HISS run on near-interface V_O, SiO2 on Si-strained Si0.75Ge0.25(001), 2.7 Å from interface 1 in a-SiO2, coordinated by 2 Si (remark: one site in one model; shallow levels aren't counted) finished: stable charge state q for EF anywhere in the Si0.75Ge0.25 band gap = 0.00 e
r2SCAN+rVV10//rev-vdW-DF2 run on the reaction SiF4* → SiF3* + F* on Si-terminated tetragonal MoSi2(112) (remark: the same calculation in rev-vdW-DF2 missed its lab check; DFT didn't follow the whole path) finished: Ea from the adsorbed reactant = 0.91 eV, transition-state energy relative to the gas-phase reactant = 0.65 eV
r2SCAN-D4//ωB97X-D3(BJ) run on gas-phase ion-pair formation e⁻ + Ir(allyl) → Ir⁻ + allyl⁺ + e⁻ (remark: not checked against measurements; includes a large, rough spin-orbit shift) finished: reaction threshold energy from thermochemistry at 0 K = 9.79 eV
PBEsol run on PtSi in Pnma, random vacancies on the Pt sublattice, defect-to-lattice-site ratio 12.0:100, corresponding to 24% of the platinum positions (remark: the perfect host distorts too; part may come from the host's own distortion; a cell changed shape, which a film might not allow) finished: rms displacement u_rms of atoms from their lattice sites = 0.28 angstrom, largest principal strain against the perfect crystal at equal volume (in any cell, uncertain by up to 2 points) = 4.2 %
r2SCAN+rVV10 run on short-circuited TiN(111)/HfO2(001)/TiN(111) capacitor with a polar Pca2_1 film and Ti-terminated electrodes, 6 cation planes thick, rock-salt TiN strained to fit the film, abrupt single-domain model, polarization counted from cubic fluorite, at the interface that the polarization points toward (remark: not checked against measurements) finished: interlayer spacing between the last cation layer of the film and the first electrode layer = 2.59 angstrom, corrugation of the electrode plane nearest the film = 0.25 angstrom, Bader charge per unit area of the electrode half nearer the interface = 4.06 e/nm², average net charge on the film's outermost oxygen atoms from Bader analysis = -1.34 e, signed distance from the film's outermost cation plane to its outermost oxygen atom (outward positive) = 1.38 angstrom
transition-state theory on HSE06-D3(BJ)//r2SCAN+rVV10 run on bare anatase TiO2 (101) slab, etch step CHF3(g) → CHF2 (on 1 O and 1 Ti) + F (on 1 Ti) (CHF3 breaking its C-F bond), surface unit cell of 1.16 nm² (remark: not checked against measurements) finished: log10 of the rate per empty site in s⁻¹ for gas-phase reactant at 1 Torr crossing the barrier at 25 °C = -22.2, log10 of the rate per empty site in s⁻¹ for gas-phase reactant at 1 Torr crossing the barrier at 250 °C = -12.0, log10 of the rate per empty site in s⁻¹ for gas-phase reactant at 1 Torr crossing the barrier at 600 °C = -6.3, base-10 logarithm of the forward rate constant in s⁻¹ at 25 °C, with the adsorbed state as the initial state = -18.0, base-10 logarithm of the forward rate constant in s⁻¹ at 250 °C, with the adsorbed state as the initial state = -5.1, base-10 logarithm of the forward rate constant in s⁻¹ at 600 °C, with the adsorbed state as the initial state = 1.8
transition-state theory on r2SCAN+rVV10 (no better than guessing on published processes) run on pristine Mo(110) against hydroxylated m-ZrO2(-111) carrying 4.5 μ-OH per nm², initial uptake of Mo(C6H6)2 with no inhibitor, precursor partial pressure 10 Pa (remark: this method missed its lab check on sticking probabilities; first steps on ideal surfaces, not a film's selectivity; this approach missed its lab check on selectivity; uptake on Mo(110) may be too high; uptake on ZrO2 is rough) finished: decadic logarithm of the uptake rate ratio r(Mo(110))/r(ZrO2) at 150 °C = 22.2, decadic logarithm of the uptake rate ratio r(Mo(110))/r(ZrO2) at 250 °C = 18.8, decadic logarithm of the uptake rate ratio r(Mo(110))/r(ZrO2) at 350 °C = 16.4
PBE0-D3(BJ) on r2SCAN+rVV10 geometries run on a-SiCN:H with 39 at.% H (modeled as Si36N22C28H54), reaction Si-N + NH3 → Si-NH2 + H-N of one molecule with one Si-N bond, one representative scissile bond of 1.77 Å making angles of 113° and 119° at N, first shells: 1 N and 3 C around the attacked Si, 3 Si around the leaving N (remark: not checked against measurements; the glass is a bond-switching model) finished: encounter complex energy relative to the infinitely separated molecule and glass = -0.43 eV
B2GP-PLYP-D3(BJ)//ωB97X-D3(BJ) run on the gas-phase dissociative electron attachment e⁻ + AlMe2(OtBu) → AlMe2 + OtBu⁻ (remark: not checked against measurements) finished: reaction threshold energy from thermochemistry at 0 K = 3.30 eV
HSE06 on r2SCAN+rVV10 geometries run on monoclinic (P21/c) HfO2 with Y on 6.25% of the cation sites and Nb on 6.25% of the cation sites, clamped to the polar phase's (001) plane at -2% biaxial strain, in its own lowest orientation, one quasi-random Hf28Y2Nb2O64 cell (remark: not checked against measurements) finished: calculated energy gap (counting any defect levels) = 4.70 eV
ωB97M-V/SMD//B3LYP-D4 run on F⁻-induced Si–N bond scission in Si(NH2)2F-NHSiH3 (a cluster representing silicon nitride) in water, 6 additional explicit water molecules, 1 M etchant, associative mechanism (remark: this method missed its lab check) finished: relative Gibbs energy of the pre-reactive complex (25 °C, separated reactants as zero) = 9.1 kJ mol⁻¹, relative Gibbs energy of TS1 (Si-O formation, 25 °C, separated reactants taken as zero) = 39.8 kJ mol⁻¹, Gibbs free energy of the first intermediate (adduct) relative to the separated reactants at 25 °C = 35.3 kJ mol⁻¹, Gibbs free energy change from the isolated reactants to the second transition state (involving 2 H transfers) at 25 °C = 53.6 kJ mol⁻¹, second-intermediate free energy referenced to the free reactants (adduct, 25 °C) = 46.9 kJ mol⁻¹, G_rel of the 3rd TS (H transfer, T = 25 °C, zero at separated reactants) = 51.0 kJ mol⁻¹
ωB97M-V/SMD//B3LYP-D4 with no outer waters run on the aqueous conversion of [Cu(C6H4O2)(H2O)2] (distorted tetrahedral, doublet, ligand bound by 2 phenolic O) to [Cu(C6H4O2)(H2O)] (T-shaped, doublet, ligand bound by 2 phenolic O), balanced by liquid water; ligand, in any protonation state: catecholate (remark: not checked against measurements; a ligand is largely a radical, so the oxidation state is only formal) finished: ΔG⦵ at 25 °C = -10.7 kJ mol⁻¹
HSE06 on r2SCAN geometries run on amorphous GaZnO_x (Ga/Zn = 5/1), O atom (bonded to 3 Ga; 3.25 Å from the defect) at an O vacancy holding two H (charge +2; as one H on metal and a hydroxyl; the missing O was bonded to 2 Ga and 2 Zn; nearest metals Ga at 1.8 Å, Zn at 2.2 Å, Ga at 2.3 Å, Zn at 2.5 Å and Ga at 3.2 Å) (remark: such values missed their lab check; a learned potential made the glass) finished: ¹⁷O NMR quadrupolar coupling parameter C_Q = 6.34 MHz
transition-state theory on RPBE//r2SCAN+rVV10 run on α-AlF3(01-12) with one added AlF3 unit, ligand transfer F* + HBr → Br* + HF, which hands Br to the added Al atom (originally bonded to 5 F), 1.92 nm² cell (remark: r2SCAN+rVV10 missed its lab check on barriers; the barrier may be largely the molecule's release from another site) finished: log10 of the rate per empty site in s⁻¹ for gas-phase reactant at 1 Torr crossing the barrier at 150 °C = -8.1, log10 of the rate per empty site in s⁻¹ for gas-phase reactant at 1 Torr crossing the barrier at 250 °C = -6.1, log10 of the rate per empty site in s⁻¹ for gas-phase reactant at 1 Torr crossing the barrier at 350 °C = -4.7, base-10 logarithm of the forward rate constant in s⁻¹ at 150 °C, with the adsorbed state as the initial state = 0.2, base-10 logarithm of the forward rate constant in s⁻¹ at 250 °C, with the adsorbed state as the initial state = 2.7, base-10 logarithm of the forward rate constant in s⁻¹ at 350 °C, with the adsorbed state as the initial state = 4.5
harmonic transition-state theory on r2SCAN+rVV10//rev-vdW-DF2 run on the reaction SiI2* → SiI* + I* on Si-terminated MnP-type RhSi(011) (axes b < a < c) (remark: the same calculation in rev-vdW-DF2 missed its lab check on barriers) finished: decadic logarithm of the forward rate coefficient in s⁻¹ at 200 °C = 9.0, decadic logarithm of the forward rate coefficient in s⁻¹ at 300 °C = 9.6, decadic logarithm of the forward rate coefficient in s⁻¹ at 400 °C = 10.1, 300 °C reverse rate constant per site at unit coverages, log10(k/s⁻¹) = 10.1, log10 of the reactive uptake coefficient per gas-surface collision at T = 300 °C = 0.0
HSE06 run on ordered In0.75Al0.25As in P-43m, Ni dopant on an In site, ordered alloy finished: d_min(Ni–As), q = 0 = 2.39 angstrom, off-center displacement of Ni (charge state 0) = 0.02 angstrom, d_min(Ni–As), q = -1 = 2.42 angstrom, off-center displacement of Ni (charge state -1) = 0.15 angstrom